compound, symmetry, case, method, remark, highest Γ-point phonon frequency [cm^-1]
cubic intermetallic NbOs3, Pm-3m, -, r2SCAN, without LO-TO splitting, 193
Al4SbP3, P21, -, r2SCAN, without LO-TO splitting, 430
Zn5S3Te2, C2, "+3% uniaxial strain along [010], other dimensions held", PBEsol, without LO-TO splitting, 298
GaAlN2, R3m, +1% biaxial strain in the (0001) plane, r2SCAN, without LO-TO splitting, 721